First-principles data

crystal & system & theory & remark & result \\
\hline
α-cristobalite SiO₂(101) with a single-silanol density of 4.9 nm⁻² & reaction O-AlMeCl* + NH3 → O-AlMe(NH2)* + HCl (co-reactant's ligand exchange; following O-H* + AlMe2Cl → O-AlMeCl* + CH4; the grafted Al is bonded to one O and one OH of the surface), in-plane supercell area of 1.63 nm² & HSE06-D3(BJ)//r2SCAN+rVV10 & not checked against measurements; includes a rearrangement of the surface & adsorption energy before reaction (negative if bound) -1.30 eV \\
Ge(100)-(2×1) with one OH and one H per dimer, all OH on the same side of the dimer row & reaction O-H* + Ta(NMe2)5 → O-Ta(NMe2)4* + HNMe2 (first ligand exchange), A = 1.28 nm² per surface cell & r2SCAN+rVV10 & not checked against measurements & adsorption energy before reaction (negative if bound) -1.04 eV; reaction energy (from the separated reactants to the separated products) -1.28 eV; reaction energy (from the separated reactants to the separated products, at the best site found) -1.52 eV; reaction energy (from the separated reactants to the adsorbed products, before desorption) -2.30 eV; desorption energy of the gaseous product 1.02 eV \\
Si(100)-2×1 with the dangling bond of every dimer atom saturated by one Cl & etch step Cl2(g) → Cl (on a further Si) + Cl (on a further Si and its neighbour Si), with the surface's Si-Si parted (the first reaction of Cl2 near the C-Si dimer bond of (*Si)2(*SiCl)CCl; C in place of the reacting Si atom), simulation cell of 1.18 nm² & HSE06-D3(BJ)//r2SCAN+rVV10 & not checked against measurements & adsorption energy before reaction (negative if bound) -0.19 eV; reaction energy (from the separated reactants to the product) -1.36 eV \\
bare a-Al₂O₃ & etch step CCl4(g) → CCl3 (near the surface, with no covalent bond to it) + Cl (on 1 Al), with the surface's Al-O formed, where the CCl3 is held as a cation (CCl4 breaking its C-Cl bond), simulation cell of 1.11 nm² & r2SCAN+rVV10 & not checked against measurements; one patch of a glass that a learned potential made & adsorption energy before reaction (negative if bound) -0.68 eV; reaction energy (from the separated reactants to the product) -0.54 eV \\
β-Si3N4(10-10) with 4.5 NH2 and 4.5 NH per nm² & etch step (*N)2SiF2 + HCl(g) → (*N)SiClF2 + *NH (HCl breaking the Si-N back bond; once the site has reacted with 1 HF), 1.32 nm² cell & RPBE//r2SCAN+rVV10 & not checked against measurements; a proton is already shared or passed in the adsorbed state & adsorption energy before reaction (negative if bound) -0.69 eV \\
unmodified (001) face of monoclinic-phase HfO₂ & etch step CF3I(g) → CF3 (on 1 O) + I (on 2 Hf), with the surface's O-Hf and Hf-O formed, and O-Hf and Hf-O parted (CF3I breaking its C-I bond), surface area of 1.06 nm² per cell & rev-vdW-DF2//r2SCAN+rVV10 & not checked against measurements; the surface is metastable, as it has a lower form & adsorption energy before reaction (negative if bound) -0.59 eV; reaction energy (from the separated reactants to the product) -2.56 eV \\
otherwise H-covered 3C-SiC(001)-2×1 & reaction SiCl3CH3(g) → SiCl2CH3* + Cl* (dissociative adsorption) at the two atoms of one dimer (bare Si and bare Si), A = 1.52 nm² per surface cell & r2SCAN+rVV10 & not checked against measurements & adsorption energy before reaction (negative if bound) -0.55 eV; reaction energy (from the separated reactants to the product) -2.81 eV \\